Calculated properties

Within GGA-PBEsol, an ordered alloy with cadmium at a site fraction x = 1/8 on the indium sublattice of InP in F4̄3m (electrically neutral F4̄3m cell of In₇CdP₈, shear loading along [112̄] on (111), fully relaxed apart from the imposed shear) is found to have a true shear stress at a shear strain of 21% of 2.98 GPa, a true shear stress at a shear strain of 24.5% of 3.26 GPa, a true shear stress at a shear strain of 28% of 3.47 GPa, a true shear stress at a shear strain of 31.5% of 3.62 GPa, a true shear stress at a shear strain of 35% of 3.71 GPa and a true shear stress at a shear strain of 38.5% of 3.71 GPa.
CoAl in Pm-3m (under a constant hydrostatic pressure of 8 GPa, in shear on (110) along [001], other stresses relaxed, stress and strain counted from the hydrostatic state) was studied in r²SCAN (remark: run without spin, though a magnetic state lies lower at the highest stress), where its true shear stress at a shear strain of 1.4% equals 2.57 GPa, its true shear stress at a shear strain of 3.5% equals 6.37 GPa, its true shear stress at a shear strain of 7% equals 12.4 GPa, its true shear stress at a shear strain of 10.5% equals 17.6 GPa, its true shear stress at a shear strain of 14% equals 22.0 GPa and its true shear stress at a shear strain of 17.5% equals 25.4 GPa.
Within RPBE, Al₃Sc in Pm3̄m (AuCu₃-type structure, shear strain on (110) in [001], with all other stresses allowed to relax) is found to have a true shear stress at a shear strain of 21% of 11.4 GPa.
Within r²SCAN, MgAl₂O₄ in Fd3̄m (spinel, (111)[11̄0] shear, all other stress components relaxed) (remark: past the first instability in r2SCAN) is found to have a true shear stress at a shear strain of 28% of 13.9 GPa, a true shear stress at a shear strain of 31.5% of 15.8 GPa, a true shear stress at a shear strain of 35% of 17.5 GPa, a true shear stress at a shear strain of 38.5% of 18.6 GPa, a true shear stress at a shear strain of 42% of 18.8 GPa and a true shear stress at a shear strain of 43.8% of 18.6 GPa.